First-principles data

Calculations on hexagonal Bi₂ZnSc₆ [P-62m] with DFT (r2SCAN) yield a magnetization M of 0.68 Bohr magnetons per atom. With r2SCAN+rVV10, we obtain for NaPaCl5 [C2/c] a magnetization M of 0.00 Bohr magnetons per atom. With DFT (r2SCAN), we obtain for tetragonal Al₄Fe₃ [I4/mmm] a magnetization M of 0.60 Bohr magnetons per atom. Calculations on orthorhombic IrRhNiHf [Pmmm] with DFT (r2SCAN) yield a magnetization M of 0.11 Bohr magnetons per atom. With DFT (r2SCAN), we obtain for rhombohedral Pu₃InCs₂O₁₂ [R-3m] a magnetization M of 0.28 Bohr magnetons per atom. Calculations on triclinic C₂₄H₄₄Cu₂O₁₀ [P-1] with r2SCAN+rVV10 yield a magnetization M of 0.00 Bohr magnetons per atom. With r2SCAN+U, we obtain for monoclinic WSnFeO₆ [C2/c] a magnetization M of 0.00 Bohr magnetons per atom. Calculations on triclinic Cu₂NiV₃P₆O₂₄ [P1] with r2SCAN+U yield a magnetization M of 0.08 Bohr magnetons per atom. With DFT (r2SCAN), we obtain for orthorhombic Ga₄Co₃Hf₂ [Fmmm] a magnetization M of 0.00 Bohr magnetons per atom. Calculations on tetragonal RhRb₄SCl₁₂ [P4/mmm] with r2SCAN+rVV10 yield a magnetization M of 0.00 Bohr magnetons per atom. Calculations on tetragonal SnRh₄Ba₂Sb₃ [P-4m2] with DFT (r2SCAN) yield a magnetization M of 0.00 Bohr magnetons per atom. With r2SCAN+U, we obtain for tetragonal Li₂Cu₂O₉S₂ [P4₂/m] a magnetization M of 0.00 Bohr magnetons per atom. Calculations on tetragonal Al₄Ni₅Fe [P4/mmm] with DFT (r2SCAN) yield a magnetization M of 0.39 Bohr magnetons per atom. Calculations on TlYVCl6 [P-31c] with r2SCAN+U+rVV10 yield a magnetization M of 0.00 Bohr magnetons per atom. Calculations on K9Eu3Si12O32F2 [P-1] with DFT (r2SCAN) yield a magnetization M of 0.10 Bohr magnetons per atom. With DFT (r2SCAN), we obtain for cubic Ni₂₁Fe₂B₆ [Fm-3m] a magnetization M of 0.39 Bohr magnetons per atom.